rhombohedral YMg₂Rh₄Sn (#166) / r2SCAN / mean net atomic charge of Y from Bader analysis: 1.61 e / mean net atomic charge of Mg from Bader analysis: 1.58 e / mean net atomic charge of Rh from Bader analysis: -1.32 e / mean net atomic charge of Sn from Bader analysis: 0.51 e
monoclinic Na₂ZnGe₂S₆ (#9) / r2SCAN / mean net atomic charge of Na from Bader analysis: 0.88 e / mean net atomic charge of Zn from Bader analysis: 0.95 e / mean net atomic charge of Ge from Bader analysis: 1.44 e / mean net atomic charge of S from Bader analysis: -0.93 e